DFT results

According to HSE06+D3(BJ), an O vacancy near the interface between amorphous HfO2 and monolayer WSe2, HfO2 on top (6.3 Å into the amorphous HfO2 from interface 1, at a site bonded to 3 Hf) (remark: one site in one model; one charge is only metastable; the glass itself may hold the carrier; a nearby site is lower; a lower state of another sort isn't counted; includes a wider rearrangement of the stack; not converged with the cell's size; a lower structure may be missing; this method missed its lab check) has a trap level Et(+2/+1) measured from EV of the WSe2 monolayer of 2.25 eV, an EC − ε(+2/+1) for monolayer WSe2 of -0.50 eV, an E(+2/+1) − EV, with EV of amorphous HfO2 of 4.59 eV, a trap level (+2/+1) below EC of a-HfO2 of 0.97 eV, a trap level Et(+2/0) measured from EV of the WSe2 monolayer of 2.17 eV and an EC − ε(+2/0) for monolayer WSe2 of -0.42 eV.
According to TASK, an O vacancy near the interface between amorphous Al2O3 and monolayer WSe2, Al2O3 on top (4.3 Å into the amorphous Al2O3 from interface 2, at a site bonded to 3 Al) (remark: one site in one model; one charge is only metastable; includes a wider rearrangement of the stack; the defect moves or rebonds away from this site; not converged with the cell's size; a lower structure may be missing; the same calculation in HSE06 missed its lab check) has a trap level Et(+2/+1) measured from EV of the WSe2 monolayer of 3.03 eV and a trap level Et(+2/0) measured from EV of the WSe2 monolayer of 2.23 eV.